Q: What does rev-vdW-DF2 give for an ordered monolayer of the phosphonic acid C6H7O3P (R-PO(OH)2 → RPO3H* + H*, R = phenyl, H* on a surface anion) on clean wurtzite ZnO(10-10) (2.39 molecules per nm², 2 per cell) (remark: protons moved, so the layer isn't quite the equation's product)?
A: The mean number of bonds to the surface is 2 per molecule and the mean bond length from the molecule's O to the surface's Zn is 1.94 Å.